{"formula": "SiH3CH3 adsorbed on Si-terminated NbSi2(10-12) precovered with 7.8 CH3O per nm²", "case": "1.53 nm² cell", "xc": "RPBE//rev-vdW-DF2", "remark": "a rough estimate, and no saddle; the path's top lies elsewhere", "penetration barrier through the adlayer, relative to the gas-phase molecule [eV]": 1.50}